Simulation summary

formula & system & theory & remark & smallest bonded Ta–Ta distance [Å] & longest Ta-Ta bond distance [Å] & substrate–adsorbate bond distance d(Ta–F) [Å] & substrate–adsorbate bond distance d(Ta–Mo) [Å] \\
\hline
adsorbate-free Ta(110) & surface Ta atom (bonded to 10 Ta, and to F and Mo of the adsorbate; 0.1 Å above the adsorbate-free surface's top heavy atom; one of 2 alike) beside reacted MoF6 (split into F4Mo (on Ta) and 2 × F (on Ta)), adsorption density 0.81 nm⁻² & r2SCAN+rVV10 & other products may be lower & 2.81 & 3.36 & 2.14 & 2.57 \\